compound & case & functional & remark & result \\
\hline
monoclinic gallium oxide & gallium-site beryllium neighboring gallium-site titanium, charge state 0, on 4-fold and 6-fold coordinated Ga sites, C1 symmetry & PBEsol at r2SCAN's lattice & - & interatomic distance d_Be–O from the defect Be, averaged over 2 adjacent O atoms 1.628 Å \\
monolayer GaInS₃ in the α-In₂Se₃ structure with atomic sequence S–Ga–S–In–S from bottom to top & polar form taken as the one with the 4-coordinated metal below, here a different polar stacking, AbBaC, at that form's lattice constant & DFT (r2SCAN) & not checked against measurements & energy measured from that of the polar configuration 2.92 meV per 5-atom cell \\